At the r²SCAN molecular dynamics level, one impact of a neutral 15 eV Ar atom on bare non-crystalline Al2O3 (normal incidence, impact line 0.79 Å from an O atom 0.6 Å below the top and 0.88 Å from an Al atom 1.2 Å below the top, slab at 0 K, at peak force on the projectile) (remark: the total energy wasn't well conserved; one trajectory, not a mean; a learned potential made the glass) shows a projectile KE of 2.23 eV.
At the r²SCAN molecular dynamics level, one impact of a neutral 25 eV Kr atom on (2×1)-reconstructed silicon (100) surface with one bromine atom bonded to each dimer atom (at normal incidence onto a 0 K slab, aimed 0.1 Å from the highest Si, flight line 0.77 Å from Br (2.1 Å above the top) and 0.10 Å from Si (at the top), depth below the top host atom, heights above it negative) (remark: one trajectory, not a mean) shows a kinetic energy (KE) of the bombarding particle after 1.3 fs of 25.02 eV, a kinetic energy (KE) of the bombarding particle after 9.8 fs of 24.97 eV, a kinetic energy (KE) of the bombarding particle after 18.4 fs of 24.31 eV, a kinetic energy (KE) of the bombarding particle after 27.3 fs of 20.18 eV, a kinetic energy (KE) of the bombarding particle after 38.4 fs of 7.88 eV and a kinetic energy (KE) of the bombarding particle after 41.3 fs of 5.98 eV.
At the r²SCAN molecular dynamics level, one impact of a neutral 15 eV Ar atom on rearranged amorphous SiO2 with F (incident along the normal, aimed at a point 0.1 Å from the highest atom, which is F, on a line that passes 0.10 Å from F 0.8 Å above the top and 1.02 Å from Si 0.4 Å below the top, slab at 0 K, depths below the host's highest atom, negative above it) (remark: the total energy wasn't well conserved; one trajectory, not a mean; a learned potential made the glass) shows a kinetic energy (KE) of the bombarding particle after 1.3 fs of 15.00 eV, a kinetic energy (KE) of the bombarding particle after 8.9 fs of 14.87 eV, a kinetic energy (KE) of the bombarding particle after 16.7 fs of 12.97 eV, a kinetic energy (KE) of the bombarding particle after 24 fs of 5.92 eV, a kinetic energy (KE) of the bombarding particle after 28.1 fs of 2.44 eV and a kinetic energy (KE) of the bombarding particle after 69.5 fs of 0.24 eV.
According to r²SCAN molecular dynamics, one impact of a neutral 35 eV Ar atom on reconstructed adsorbate-free β-Si3N4(0001) (0° incidence, targeted 0.1 Å from the highest atom, which is N, passing 0.10 Å from N level with the top and 1.47 Å from Si 0.6 Å under the top, 0 K slab, z positive into the surface from the host's highest atom) (remark: one trajectory, not a mean) has a kinetic energy (KE) of the bombarding particle after 32.8 fs of 5.71 eV, a kinetic energy (KE) of the bombarding particle after 47.2 fs of 2.80 eV, a kinetic energy (KE) of the bombarding particle after 109.6 fs of 1.43 eV, a kinetic energy (KE) of the bombarding particle after 154.6 fs of 1.77 eV, a kinetic energy (KE) of the bombarding particle after 216 fs of 2.04 eV and a kinetic energy (KE) of the bombarding particle after 254.7 fs of 2.09 eV.
At the r²SCAN molecular dynamics level, one impact of a neutral 50 eV Ar atom on pristine W(110) (75° off normal, 0 K slab, initial line of flight 1.79 and 1.24 Å from two W atoms of the top layer, depth z positive into the slab from the outermost host atom) (remark: one trajectory, not a mean) shows a kinetic energy (KE) of the bombarding particle after 25.9 fs of 49.85 eV, a kinetic energy (KE) of the bombarding particle after 30.1 fs of 49.74 eV, a kinetic energy (KE) of the bombarding particle after 64 fs of 46.72 eV, a kinetic energy (KE) of the bombarding particle after 94 fs of 48.07 eV, a kinetic energy (KE) of the bombarding particle after 127.9 fs of 49.25 eV and a kinetic energy (KE) of the bombarding particle after 161.6 fs of 49.17 eV.